First-principles data

Task: estimate the PET-MAD-S 1.6 (machine-learned potential) result for Au2InAlSe4 in I-4.
Answer: softest optical mode frequency at q = 0 (negative if unstable) -35.13 cm⁻¹

Task: estimate the HSE06 result for AlGa3N2As2 in P3m1.
Answer: softest optical mode frequency at q = 0 (negative if unstable) 53.75 cm⁻¹